Simulation summary

formula & space group & system & method & remark & result & measured \\
\hline
orthorhombic ZnSiN$_{2}$ & Pna2$_{1}$, orthorhombic & - & DFT-r2SCAN & - & hole mass (harmonic mean over directions) 1.178 m_e & - \\
Ga2AlPAs2 & P3m1 & at 3 GPa & DFT (LDA) & - & calculated smallest direct gap 1.126 eV & - \\
RaPtCl6 & R-3m & +1.5% biaxial strain in the (0001) plane & DFT-HSE06 & - & calculated band gap 3.09 eV & - \\
NbRu5Si4 & P4/mmm & - & optB88-vdW & doubtful: it includes the strain energy of another functional's geometry & energy of formation -0.39 eV per atom & - \\
Cu4PtNi & Pm & - & MACE-MPA-0 (machine-learned potential) & - & lowest optical phonon at the zone centre (negative if imaginary) 75.36 cm⁻¹ & - \\
rock-salt ScP & Fm-3m & - & DFT-r2SCAN & - & density 3.342 g/cm³; mean distance to the nearest neighbour 2.662 Å; lattice constant a 5.324 Å; mean distance from the Sc site to its 6 nearest neighbours 2.662 Å & density 3.28 g/cm³ (X-ray), a = 5.313 Å (NaCl type, powder) \\
rhombohedral KScBi$_{2}$O$_{6}$ & R3, rhombohedral & R3 ordering, 50% unlike pairs & DFT-HSE06 & - & density 6.751 g/cm³; mean distance to the nearest neighbour 2.150 Å; lattice constant a 5.761 Å; lattice constant c 30.70 Å & - \\
Fe3Co4Pd & Pm & - & EAM (force field) & without LO-TO splitting & top optical phonon 324 cm⁻¹ & - \\